splitting of surface-bound BO into adsorbed boron and oxygen atoms on Al/Rh-terminated RhAl(110) by rev-vdW-DF2 => TS B···O distance (bond cleavage) 2.03 Å, abs(ν_imag) at the TS, rigid slab 329 cm^-1, q_ads(TS), net Bader charge -1.23 e, zero-point energy contribution to the forward activation barrier -0.04 eV
BOC(CH3)(CHC(CH3)(O))(a) fragmentation to acac(a) + B(a) on (111)-oriented rhodium, acac: acetylacetonate by rev-vdW-DF2 (remark: a much lower path may exist) => TS B···O distance (bond cleavage) 2.04 Å, abs(ν_imag) at the TS, rigid slab 75 cm^-1, q_ads(TS), net Bader charge -0.30 e, zero-point energy contribution to the forward activation barrier -0.05 eV
the reaction BOC(CH3)(CHC(CH3)(O))* → acac* + B* on Ru(10-11), acac: acetylacetonate by rev-vdW-DF2 (remark: the barrier may be too low, as DFT didn't follow the whole path) => TS B···O distance (bond cleavage) 2.06 Å, abs(ν_imag) at the TS, rigid slab 114 cm^-1, q_ads(TS), net Bader charge -0.91 e, zero-point energy contribution to the forward activation barrier -0.04 eV
the reaction BOC(CH3)(CHC(CH3)(O))* → acac* + B* on Cu(111), acac: acetylacetonate by rev-vdW-DF2 => TS B···O distance (bond cleavage) 2.33 Å, abs(ν_imag) at the TS, rigid slab 98 cm^-1, q_ads(TS), net Bader charge -0.66 e, zero-point energy contribution to the forward activation barrier -0.04 eV